formula & symmetry & functional & MCA constant K at the PBEsol level [MJ/m³] & anisotropy energy E$_{ani}$ per magnetic atom from the PBEsol functional [meV] & PBEsol orbital moment on the atom with the largest magnetic moment [Bohr magnetons] \\
\hline
KTcO(AsO4) & C2/c & PBEsol with spin-orbit coupling in second variation & 2.28 & 1.511 & -0.063 \\